DFT results

DFT-PBEsol run on rhombohedral Hf2O10TiZr2 (R-3m) finished: directionally averaged hole effective mass (harmonic mean) = 0.864 m_0
DFT-PBE run on 10H-SZn finished: directionally averaged hole effective mass (harmonic mean) = 0.397 m_0 [experimental value: SZn (phase not stated): hole mass = 0.58 m_e (300 K, zincblende and wurtzite not distinguished)]
DFT (r2SCAN) run on orthorhombic Al2GaN6Sc3 (Amm2), (100)-plane biaxial strain: -2.4% finished: directionally averaged hole effective mass (harmonic mean) = 0.409 m_0, E(ε) − E(0) = 17.72 meV atom⁻¹, mean in-plane stress σ∥ (positive = tensile) = -10.36 GPa
DFT-PBE run on tetragonal CaTiO3 (I4/mcm) (remark: doubtful) finished: directionally averaged hole effective mass (harmonic mean) = 1.944 m_0
DFT-PBE run on tetragonal Ba2O6SnZr (P4/mmm) (remark: doubtful) finished: directionally averaged hole effective mass (harmonic mean) = 1.260 m_0
WC run on tetragonal Cl5Li2Lu (I4/m), uniaxial [110] strain of -2.25%, laterally clamped (remark: doubtful) finished: directionally averaged hole effective mass (harmonic mean) = 1.221 m_0
DFT (LDA) run on Sc2GeSiO7 (Cm), on the lattice of In2GeSiO7 (remark: doubtful) finished: directionally averaged hole effective mass (harmonic mean) = 2.896 m_0
DFT-PBE run on tetragonal FeGa3 (P42/mnm), (001)-plane biaxial strain: -1% finished: directionally averaged hole effective mass (harmonic mean) = 2.088 m_0, E(ε) − E(0) = 1.970 meV atom⁻¹, mean in-plane stress σ∥ (positive = tensile) = -1.931 GPa
DFT-PBEsol run on monoclinic Ag3Al4LiO8 (C2) finished: directionally averaged hole effective mass (harmonic mean) = 4.169 m_0
DFT-PBE run on 2H-SiC (P63mc), -1.5% biaxial strain in the (0001) plane finished: directionally averaged hole effective mass (harmonic mean) = 0.694 m_0, E(ε) − E(0) = 9.020 meV atom⁻¹, mean in-plane stress σ∥ (positive = tensile) = -9.296 GPa [experimental value: unstrained SiC (6H, P63mc): hole mass = 1 m_e]
DFT (r2SCAN) run on tetragonal Ag2Cs2Se4Ti (P42/mcm), fixed Cs2Ag2TiS4 cell finished: directionally averaged hole effective mass (harmonic mean) = 0.482 m_0
DFT (r2SCAN) run on monoclinic B6NP5 (Cm), [100]–[010] shear strain: +1.5% finished: directionally averaged hole effective mass (harmonic mean) = 0.301 m_0, E(ε) − E(0) = 1.452 meV atom⁻¹, shear stress σs = 2.933 GPa
DFT (r2SCAN) run on hexagonal GaInO3, external pressure of 3 GPa finished: directionally averaged hole effective mass (harmonic mean) = 1.592 m_0
DFT-PBEsol run on monoclinic Be3O3SeZn (Pm), under uniaxial strain of +0.75% in the [100] direction (remark: doubtful: the gap is so narrow that the bands may be inverted) finished: directionally averaged hole effective mass (harmonic mean) = 0.411 m_0
DFT-PBE run on marcasite-type FeP2 (remark: doubtful) finished: directionally averaged hole effective mass (harmonic mean) = 1.659 m_0
DFT (LDA) run on monoclinic MgN4Si2Zn (P21), under uniaxial strain of -1.5% in the [001] direction (remark: doubtful) finished: directionally averaged hole effective mass (harmonic mean) = 1.268 m_0